tetragonal tantalum trialuminide (No. 139), D0_22 structure by r2SCAN => q_Bader(Al), site coordinated by 4 Ta + 8 Al 0.56 e, Bader charge of Al on the site with 8 Al and 4 Ta neighbors 0.44 e, QTAIM atomic charge of Ta surrounded by 12 Al -1.44 e
pristine Cu(111), Al atom (bonded to 3 H and N, and to 3 Cu of the surface) of intact adsorbed AlH3(NEtMe2), adsorbate coverage of 1.14 per nm² by r2SCAN on r2SCAN+rVV10 geometries (remark: at best metastable, as a reacted form is lower) => Bader effective charge of aluminum in the ground state 2.18 e, q_Bader(Al) with the core hole (hole charge included) 1.62 e, Bader electrons gained by the adsorbate upon core-hole creation (overestimates the charge transfer) 1.08
cubic carbon (No. 227), Al_C at the ISF on the (111) plane, charge state 0, with its electron or hole retained, as under heavy doping by r2SCAN (VASP) => Bader charge of Al at the site nearest the fault plane 2.3 e, distance from Al on the site closest to the fault plane to its nearest C neighbor 1.783 angstrom, off-site shift Δr(Al) at the site closest to the fault 0.00 angstrom, Bader charge of Al far from the fault 2.3 e, smallest aluminum–carbon separation well away from the fault 1.770 angstrom, distance of the Al atom from its ideal site in the bulk-like region far from the fault 0.01 angstrom
rhombohedral lanthanum aluminum oxide, N incorporated on the O sublattice complexed with F incorporated on the O sublattice, q = 0 by r2SCAN => Bader partial charge q on one aluminum atom lying 3.1 Å from the defect center 2.52 e, Bader partial charge q on one oxygen atom lying 3.4 Å from the defect center -1.56 e, average Bader charge of 2 La atoms 3.5 Å from the defect center 2.10 e, Bader partial charge q on one lanthanum atom lying 3.6 Å from the defect center 2.16 e, Bader partial charge q on one oxygen atom lying 3.7 Å from the defect center -1.56 e, Bader partial charge q on one oxygen atom lying 3.9 Å from the defect center -1.56 e
β-Si3N4(0001) with 6.0 OH and 6.0 NH per nm², Al atom (bonded to O and 2 C, and to O of the surface) of intact adsorbed AlMe2(OiPr), coverage 0.67 per nm² by r2SCAN on r2SCAN+rVV10 geometries (remark: the surface is metastable, as it has a lower form) => Bader effective charge of aluminum in the ground state 2.36 e, q_Bader(Al) with the core hole (hole charge included) 2.56 e, Bader electrons gained by the adsorbate upon core-hole creation (overestimates the charge transfer) 0.15